triclinic Sc12Al11SbN24 [P1], non-spin-polarized; HSE; enthalpy of formation -1.48 eV per atom
tetragonal BaNdMn2O5 [P4/mmm]; r²SCAN; Young's modulus (Y) 197 GPa